Simulation summary

cubic nickel monoaluminide [Pm-3m], adsorbed O* on the (110) facet, unreconstructed, with the step along [1-11], on the vicinal (5 4 -1) surface with terraces 10.5 Å wide, one O per 9.9 Å of step, with O at the step, bonded to 1 Al of the terrace, 1 Ni of the terrace and 1 Ni of the step's foot by PBEsol (remark: not checked against measurements; on a coarse k-mesh; may be a saddle) → energy above its best site at the step 1.13 eV
cubic cobalt metal [Fm-3m], adsorbed H* on the (111) facet, step-bound H* with 2 edge-row and 1 foot-row Co as bonded neighbors, 1 H* per 7.3 Å of close-packed B step (triangular microfacet), unreconstructed vicinal (332), 11.3 Å terraces by PBEsol (remark: not checked against measurements; on a coarse k-mesh; may be a saddle) → energy above its best site at the step 0.18 eV